Calculated properties

FeScO₃ in R32, in the FeAlO₃ lattice / DFT-PBEsol / mean nearest-neighbour distance 1.906 Å / mean bond length between the Sc site and its 6 nearest neighbours 2.049 Å
Pb₂GeS₃ in P3m1, in the Pb₂GeSe₃ lattice / DFT-PBEsol / mean nearest-neighbour distance 2.811 Å / mean bond length between the S site and its 6 nearest neighbours 2.973 Å
ordered HgSe₀.₅Te₀.₅ in P3m1, in the Cd₂SeTe lattice / DFT-PBE / mean nearest-neighbour distance 2.739 Å / mean bond length between the Hg site and its 4 nearest neighbours 2.782 Å
SrSi₆N₈ in Imm2, sheared by +1.5% between the [001] and [100] axes / DFT-PBEsol / mean nearest-neighbour distance 1.779 Å / shortest N–neighbor distance in the first coordination shell 1.681 Å / longest N bond length in the first coordination shell 1.770 Å
RuNiCl₆, nanosheet, isotropic in-plane strain of -1% / DFT-PBEsol / mean nearest-neighbour distance 2.269 Å / vertical height h between the lowest and highest atoms 2.550 Å / shortest Cl–neighbor distance in the first coordination shell 2.263 Å / longest Cl bond length in the first coordination shell 2.311 Å
In2AlN3 in Imm2, -3.6% uniaxial strain along [001], other dimensions held / DFT-PBEsol / mean nearest-neighbour distance 1.959 Å / shortest Al–neighbor distance in the first coordination shell 1.865 Å / longest Al bond length in the first coordination shell 1.923 Å
Al5P2As2Sb in I-4m2, on the lattice of Ga5P2As2Sb / DFT-PBEsol / mean nearest-neighbour distance 2.433 Å / mean bond length between the Al site and its 4 nearest neighbours 2.453 Å
rutile (TiO₂), under uniaxial strain of +2.4% in the [001] direction, other dimensions fixed / DFT-PBE / mean nearest-neighbour distance 1.984 Å / shortest O–neighbor distance in the first coordination shell 1.984 Å / longest O bond length in the first coordination shell 2.010 Å